Computed values

[LAK + Landauer transport] F-doped bcc Mo Σ75 (3 -4 0)/(2 -11 10) 52.2° asymmetric GB, lowest-energy solute arrangement identified, 2.69 per nm² (remark: the same calculation in r2SCAN missed its lab check on pure metals' clean boundaries; the solute changed the boundary's structure; a lower structure may exist): specific resistance added to the clean boundary's = 0.157 fΩ m², specific resistance = 1.16 fΩ m², mean electron reflection probability (incident from the (3 -4 0) grain) = 57.1 %, mean electron reflection probability (incident from the (2 -11 10) grain) = 56.4 %, Landauer conductance per area = 0.4912 ×10¹⁵ S/m²